| compound | symmetry | case | theory | remark | result |
|---|---|---|---|---|---|
| CuAgGeSe₃ | Cc | vacancy on the silver sublattice (VAg) | HSE06 hybrid DFT | - | transition level above valence band (0/-1) 0.16 eV; transition level below conduction band (0/-1) 0.29 eV |
| Ca2ZrO4 | Pbam | Co on Zr's site | HSE06 hybrid DFT | further charges may be stable | transition level above valence band (+1/0) 0.69 eV; transition level below conduction band (+1/0) 4.77 eV; transition level above valence band (0/-1) 1.16 eV; transition level below conduction band (0/-1) 4.31 eV; transition level above valence band (-1/-2) 2.69 eV; transition level below conduction band (-1/-2) 2.78 eV |
| V₂Te₂O₉ | P2₁/c | vanadium interstitial | HSE06 hybrid DFT | further charges may be stable | transition level above valence band (+5/+4) 1.28 eV; transition level below conduction band (+5/+4) 1.95 eV; transition level above valence band (+4/+2) 1.40 eV; transition level below conduction band (+4/+2) 1.83 eV; transition level above valence band (+2/+1) 1.82 eV; transition level below conduction band (+2/+1) 1.41 eV |
| SrSiN₂ | P2₁/c | vacancy on the strontium sublattice (VSr) | r2SCAN with HSE06 band edges | - | transition level above valence band (-1/-2) 0.75 eV; transition level below conduction band (-1/-2) 3.33 eV |